Calculated properties

Q: What does GGA-PBEsol give for rhombohedral Mg5Se3Te2 (R3m, #160)?
A: The direction-averaged hole mass m_h (harmonic mean) is 0.479 m0, the shear modulus (VRH average) is 13.43 GPa, the E_VRH is 36.40 GPa, the elastic constant C11 is 64.14 GPa and the elastic constant C12 is 32.38 GPa.

Q: What does HSE06 give for LuTaN2 (P63/mmc)?
A: The V/N is 11.5 Å^3/atom.

Q: What does LDA give for orthorhombic HfLuB4 (Pmmm, #47)?
A: The V/N is 10.0 Å^3/atom.

Q: What does HSE06 give for tetragonal In2SnS (I-42d, #122) (fixed In2SnSe cell)?
A: The theoretical energy band gap is 0.00 eV.

Q: What does GGA-PBEsol give for orthorhombic MgCdZn4Se2Te4 (C222, #21) (sheared by +1.2% between the [100] and [010] axes) (remark: doubtful)?
A: The static dielectric constant ε_0 is 10.9.

Q: What does rev-vdW-DF2 give for TiHfSb (I4/mmm)?
A: The formation energy from the elements is -0.36 eV atom⁻¹.

Task: estimate the PET-MAD-S 1.6 (machine-learned potential) result for orthorhombic Sr2GaGe (Amm2, #38) (remark: without LO-TO splitting).
Answer: highest-frequency Γ mode without LO–TO splitting 185 cm^-1

Task: estimate the vdW-DF3-opt2 result for cubic TiOsCoGa (F-43m, #216).
Answer: bulk elastic modulus 226 GPa